Ti substituting for Al at the coincidence interface of Al₃Sc(111) with N-terminated TiN(111) (area per solute 0.87 nm², supercell with 1:4 surface cells, rotation angle 0°, in-plane strains in TiN of -3.4% and -3.4%) was studied in r2SCAN meta-GGA (remark: not checked against measurements; an idealized interface, with no sites tried inside the TiN; the conductor would break within itself first), where its surface segregation energy of a substitutional solute from bulk Al₃Sc onto the Al₃Sc fracture surface (< 0 when bound) equals 0.03 eV.
Within r2SCAN meta-GGA, W-for-Al substitution at the CSL interface of Al₃Sc(111) and WC-type TaN(0001) (Ta-terminated) (area per solute 0.87 nm², supercell with 1:4 surface cells, rotation angle 0°, in-plane strains in TaN of -1.6% and -1.6%) (remark: not checked against measurements; an idealized interface, with no sites tried inside the TaN; the host has moments that may be an artifact; the conductor would break within itself first) is found to have a surface segregation energy of a substitutional solute from bulk Al₃Sc onto the Al₃Sc fracture surface (< 0 when bound) of 0.07 eV.